| compound | system | functional | remark | result |
|---|---|---|---|---|
| InGaZnO<sub>4</sub> quenched into the amorphous state at 270 K ps⁻¹ | In atom (bonded to 6 O; 2.87 Å from the defect) at an O vacancy holding two H (charge +2; as one H on metal and a hydroxyl; the missing O was bonded to 2 In and 2 Zn; nearest metals Zn at 1.7 Å, Zn at 1.9 Å, In at 2.9 Å, In at 3.4 Å and Ga at 3.5 Å) | DFT-r2SCAN | such values missed their lab check, which had only other elements; a learned potential made the glass; includes a lasting rearrangement of the glass | C_Q(¹¹⁵In) 281 MHz; asymmetry η<sub>Q</sub> of the quadrupole coupling tensor 0.79 |
| a-In-Zn-O (cation ratio In:Zn = 2:1) | In atom (bonded to 5 O; 2.99 Å from the defect) at an O vacancy holding one H (charge +1; as H on metal; the missing O was bonded to 4 In; nearest metals In at 2.1 Å, In at 2.2 Å, In at 2.6 Å, In at 3.0 Å and In at 3.5 Å) | DFT-r2SCAN | such values missed their lab check, which had only other elements; a learned potential made the glass | C_Q(¹¹⁵In) -266 MHz; asymmetry η<sub>Q</sub> of the quadrupole coupling tensor 0.83 |
| a-In–Ga–Zn–O with cation ratio In:Ga:Zn = 3:1:2 | In atom (bonded to 5 O; 3.99 Å from the defect) at an O vacancy (charge +2; the missing O was bonded to 2 In and 2 Zn; nearest metals Zn at 1.9 Å, In at 2.2 Å, In at 2.3 Å, Zn at 2.5 Å and In at 3.6 Å) | HSE06 on r2SCAN geometries | such values missed their lab check, which had only other elements; a learned potential made the glass | C_Q(¹¹⁵In) -180 MHz |
| a-In-Zn-O (cation ratio In:Zn = 1:1) | In atom (bonded to 5 O; to 4 O without the defect; 2.70 Å from the defect) at interstitial H (charge -1; as a hydroxyl; nearest metals Zn at 2.4 Å, Zn at 2.4 Å, Zn at 2.5 Å, In at 2.7 Å and In at 3.0 Å) | DFT-r2SCAN | such values missed their lab check, which had only other elements; a learned potential made the glass; it may ionize in a larger cell; metals trap two of the electrons, and in HSE06 such forms are almost never as stable as charge +1 | C_Q(¹¹⁵In) 148 MHz; asymmetry η<sub>Q</sub> of the quadrupole coupling tensor 0.63 |
| amorphous In-Ga oxide (In:Ga = 3:1) | In atom (bonded to 6 O; 2.74 Å from the defect) at interstitial H (charge -1; as a hydroxyl; nearest metals Ga at 2.5 Å, Ga at 2.5 Å, In at 2.5 Å, In at 2.6 Å and In at 2.7 Å) | DFT-r2SCAN | such values missed their lab check, which had only other elements; a learned potential made the glass; metals trap two of the electrons, and in HSE06 such forms are almost never as stable as charge +1; the sign means little, as η is near 1 | C_Q(¹¹⁵In) 246 MHz; asymmetry η<sub>Q</sub> of the quadrupole coupling tensor 0.90 |
| a-In–Ga–Zn–O with cation ratio In:Ga:Zn = 1:1:2 | In atom (bonded to 6 O at 2.06 to 2.49 Å), quenched, defect-free, sample ID 2 | HSE06 on r2SCAN geometries | such values missed their lab check, which had only other elements; a learned potential made the glass | C_Q(¹¹⁵In) 411 MHz |
| a-In-Ga-O (cation ratio In:Ga = 1:1) | In atom (bonded to 5 O; 3.42 Å from the defect) at an O vacancy (charge +2; the missing O was bonded to 1 In and 2 Ga; nearest metals Ga at 1.9 Å, In at 2.5 Å, Ga at 2.7 Å, In at 3.4 Å and Ga at 3.5 Å) | LAK on r2SCAN geometries | such values missed their lab check, which had only other elements; a learned potential made the glass; includes a lasting rearrangement of the glass | C_Q(¹¹⁵In) 331 MHz |
| In<sub>2</sub>O<sub>3</sub> in the amorphous phase | In atom (bonded to 7 O at 2.18 to 2.64 Å), quenched, defect-free, sample ID 2 | LAK on r2SCAN geometries | such values missed their lab check, which had only other elements; a learned potential made the glass | C_Q(¹¹⁵In) 123 MHz |
| amorphous In-Ga-Zn oxide (In:Ga:Zn = 4:2:3) | In atom (bonded to 5 O; 3.36 Å from the defect) at an O vacancy (charge 0; the missing O was bonded to 3 In; nearest metals In at 1.5 Å, In at 2.1 Å, In at 2.5 Å, Zn at 2.8 Å and Zn at 3.3 Å) | LAK on r2SCAN geometries | such values missed their lab check, which had only other elements; a learned potential made the glass | C_Q(¹¹⁵In) -77 MHz |
| a-In–Ga–Zn–O with cation ratio In:Ga:Zn = 10:1:1 | In atom (bonded to 5 O at 2.04 to 2.43 Å), quenched, defect-free, sample ID 4 | LAK on r2SCAN geometries | such values missed their lab check, which had only other elements; a learned potential made the glass | C_Q(¹¹⁵In) 234 MHz |
| a-In-Zn-O (cation ratio In:Zn = 5:1) | In atom (bonded to 6 O at 2.12 to 2.39 Å), quenched, defect-free, sample ID 2 | HSE06 on r2SCAN geometries | such values missed their lab check, which had only other elements; a learned potential made the glass | C_Q(¹¹⁵In) 233 MHz |
| a-In–Ga–Zn–O with cation ratio In:Ga:Zn = 5:1:6 | In atom (bonded to 4 O at 2.03 to 2.10 Å), quenched, defect-free, sample ID 2 | r2SCAN with semicore states | such values missed their lab check, which had only other elements; a learned potential made the glass | C_Q(¹¹⁵In) -197 MHz |
| a-In–Ga–Zn–O with cation ratio In:Ga:Zn = 5:1:3 | In atom (bonded to 5 O; 3.54 Å from the defect) at interstitial H (charge -1; as a hydroxyl; nearest metals Zn at 2.4 Å, Zn at 2.5 Å, In at 2.5 Å, In at 2.9 Å and In at 3.3 Å) | HSE06 on r2SCAN geometries | such values missed their lab check, which had only other elements; a learned potential made the glass; it may ionize in a larger cell; metals trap two of the electrons, and in HSE06 such forms are almost never as stable as charge +1; includes a lasting rearrangement of the glass | C_Q(¹¹⁵In) 228 MHz |
| amorphous In-Ga-Zn oxide (In:Ga:Zn = 2:1:1) | In atom (bonded to 5 O; 2.89 Å from the defect) at interstitial H (charge +1; as a hydroxyl; nearest metals In at 2.6 Å, In at 2.8 Å, Ga at 2.8 Å, In at 2.9 Å and Ga at 3.1 Å) | LAK on r2SCAN geometries | such values missed their lab check, which had only other elements; a learned potential made the glass | C_Q(¹¹⁵In) 60 MHz |
| a-In-Zn-O (cation ratio In:Zn = 1:2) | In atom (bonded to 4 O and 1 H; to 5 O without the defect; 1.87 Å from the defect) at an O vacancy holding two H (charge +2; as one H on metal and a hydroxyl; the missing O was bonded to 2 In and 2 Zn; nearest metals Zn at 2.0 Å, In at 2.1 Å, In at 2.6 Å, Zn at 3.0 Å and Zn at 3.0 Å) | DFT-r2SCAN | such values missed their lab check, which had only other elements; a learned potential made the glass | C_Q(¹¹⁵In) -179 MHz; asymmetry η<sub>Q</sub> of the quadrupole coupling tensor 0.43 |
| amorphous In-Ga oxide (In:Ga = 2:1) | In atom (bonded to 5 O at 2.05 to 2.39 Å), defect-free, quenched sample 2 | HSE06 on r2SCAN geometries | such values missed their lab check, which had only other elements; a learned potential made the glass; the sign means little, as η is near 1 | C_Q(¹¹⁵In) -286 MHz |